Y5Sc4Rh4 in No. 87 by DFT (PBEsol) -> E_f -0.57 eV atom⁻¹
LaI3 in No. 63 by r2SCAN+D4 -> cell volume per atom 40.0 Å^3/atom
Zr3C2 in No. 71 by HSE12s -> calculated energy band gap 0.00 eV
KClF6 (11-20) surface in No. 148, d_slab = 3.7 Å by TASK -> VBM depth below vacuum 8.38 eV
TaSe2 in No. 187, vanadium on the tantalum site (site 1 of 3), 1/12 substitution by DFT (PBEsol) (remark: doubtful: it includes the strain energy of another functional's geometry) -> energy of substitution 0.45 eV
InBi (11-20) surface in No. 186, d_slab = 9.5 Å by DFT (PBEsol) -> VBM depth below vacuum 4.38 eV
SnTi3O7 in P21/m, Bi substituting for Sn, 1 in 4 by hybrid DFT (HSE06) -> calculated max. energy gap near EF 2.150 eV, calculated ε(lowest unoccupied) − ε(highest occupied) 0.000 eV
Na2TiF6 in No. 162, oxygen on the fluorine site, 1/18 substitution by DFT (PBEsol) (remark: doubtful) -> calculated max. energy gap near EF 2.853 eV
Ag3CuAl2 in P3m1, Ga substituting for Al (site 2 of 2), 1 in 8 by BLYP -> density of states N(E) averaged over approximately EF ± 0.4 eV 0.289 states/eV per atom
CdSn4Se5 in No. 139 by r2SCAN+SOC -> cell volume per atom 26.7 Å^3/atom
CuAgSn8 in No. 21 by DFT (PBEsol) -> cell volume per atom 24.1 Å^3/atom
pyrite-type PtN2, niobium on the platinum site, 1/8 substitution by hybrid DFT (HSE06) (remark: doubtful: it includes the strain energy of another functional's geometry) -> energy of substitution -0.35 eV
HfCrAl4 (001) surface in No. 51, d_slab = 19.7 Å by DFT (PBEsol) -> density of states N(E) averaged over approximately EF ± 0.2 eV 0.607 states/eV per atom, near-EF spin polarization -5.88 %, largest single-site spin moment (m_max) 2.087 μB
MoAl5 in No. 182 by DFT (r2SCAN) -> density of states N(E) averaged over approximately EF ± 0.4 eV 0.175 states/eV per atom
IrCo (11-20) surface in No. 187, d_slab = 7.9 Å by r2SCAN+rVV10 -> density of states N(E) averaged over approximately EF ± 0.2 eV 0.927 states/eV per atom, near-EF spin polarization -31.06 %, largest single-site spin moment (m_max) 2.262 μB
BaSn2Te3 (110) surface in No. 26, d_slab = 12.3 Å by DFT (r2SCAN) -> VBM depth below vacuum 4.89 eV
Hf2NbMoC4 in R3m, (11-20) surface, 8.0 Å film by r2SCAN+D3(BJ)+SOC -> workfunction 3.66 eV
Zr2MoSi2 in No. 127, gallium on the silicon site, 1/12 substitution by DFT (PBEsol) -> density of states N(E) averaged over approximately EF ± 0.4 eV 0.402 states/eV per atom
Zr6N5 (110) surface in No. 12, d_slab = 13.9 Å by HISS -> calculated energy band gap 0.00 eV
AgAlO2 in No. 194 by DD-r2SCANH -> calculated max. energy gap near EF 3.409 eV, calculated ε(lowest unoccupied) − ε(highest occupied) 3.409 eV [lab value: AgAlO2 (orthorhombic β, Pna21): band gap = 2.95 eV]
AgGaSeS in No. 7 by DFT (PBEsol) -> orientationally averaged effective hole mass (harmonic average) 0.267 m_0, VRH shear modulus G 20.32 GPa, Hill-averaged Young's modulus 55.20 GPa, ω_max(Γ) of the simulation cell 347.4 cm-1, ΔH_mix relative to AgGaS2 (Pna21) and AgGaSe2 (Pna21) 3.572 meV atom⁻¹, ν (Hill average) 0.358
Ba6PtAu2Zn in No. 146 by vdW-DF2 -> density of states N(E) averaged over approximately EF ± 0.4 eV 0.806 states/eV per atom
Ni2SeS3, ultrathin sheet by DFT (LDA) -> CBM depth below vacuum 5.08 eV
BeAg2SiSe4 in No. 82, manganese on the silver site (site 1 of 2), Mn doping level: 10% by DFT (r2SCAN) -> unit-cell edge length a 5.876 Å, unit-cell edge length c 10.33 Å, mean dopant–neighbour distance over the 4 closest atoms 2.528 Å, ΔV_atom/V_atom -0.191 %